DFT results

r²SCAN+rVV10//rev-vdW-DF2 run on the reaction CH3NH2* → CH3* + NH2* on N-terminated ε-TaN(10-11) (remark: the same calculation in rev-vdW-DF2 missed its lab check) finished: activation energy (Ea) relative to the adsorbed reactant state = 1.72 eV, TS energy vs. gas-phase reactant = -0.32 eV
r²SCAN with semicore states run on InGaZnO4 with an amorphous structure, O atom (bonded to 1 In and 2 Ga at 1.83 to 2.17 Å), defect-free, quenched sample 7 (remark: such values missed their lab check; a learned potential made the glass) finished: ¹⁷O quadrupole coupling constant (C_Q) = 4.77 MHz
RPBE//r²SCAN+rVV10 run on O adsorbed on clean Pt(111), coverage 22.5 nm⁻², 0.80 nm² cell (remark: a rebuilt layer, which a real surface needn't reach; r2SCAN+rVV10 missed its lab check on level shifts; r2SCAN+rVV10's magnetism here may be an artefact) finished: vacuum level relative to the Fermi level = 5.87 eV, modification-induced work function change, ΔΦ = 0.37 eV
rev-vdW-DF2//r²SCAN+rVV10 run on initially bare Pd(111), after adsorbing 15.3 H per nm², reaction 1/2 H2(g) → H(surface), 0.79 nm² cell (remark: r2SCAN+rVV10 missed its lab check; its electronic state is in doubt; r2SCAN+rVV10's magnetism here may be an artefact) finished: mean reaction energy between zero coverage and this coverage = -0.48 eV, average reaction energy from 11.5 per nm² to this coverage = -0.41 eV